crystal, symmetry, case, functional, "nearest-neighbour Li–Se distance, charge state +1 [Å]"
cristobalite-like GeSe2, I-42d, interstitial Li, hybrid DFT (HSE06), 2.54